1. ordered InP0.2As0.8 (No. 44), (100) facet, slab thickness = 4.3 Å: DFT (r2SCAN) electron affinity 3.5 eV
2. Heusler TiCo2Al, (110) facet, slab thickness = 4.1 Å: WC net moment 0.0 μB per atom
3. Mg2SeBr2 (No. 12): rVV10 shear modulus (Hill average) 15.72 GPa, Young's modulus (Hill average) 40.02 GPa, Poisson's ratio (Hill average) 0.273
4. MgZrZn2 (No. 123): DFT (r2SCAN) volume 18 Å³ per atom
5. YScIn2N4 (No. 11): DFT (r2SCAN) mean electron mass 0.18 electron masses
6. CaMgAl (No. 189), (10-10) facet, slab thickness = 13.5 Å: DFT (r2SCAN) (remark: doubtful) density of states within about 0.2 eV of the Fermi level 0.568 states/eV per atom
7. Ta3WMn2 (No. 123), (110) facet, slab thickness = 8.7 Å: hybrid DFT (HSE06) (remark: doubtful: it includes the strain energy of another functional's geometry) surface energy 3.4 J/m²
8. Ta2MoVS8 (No. 25), Cl_S center (next to 2 Ta and 1 V), doped with 12.5% chlorine: v2-sregTM density of states within about 0.4 eV of the Fermi level 0.424 states/eV per atom, spin polarisation near the Fermi level -7.01 %, net spin moment of the cell 0.744 μB, largest spin moment on one atom 0.660 μB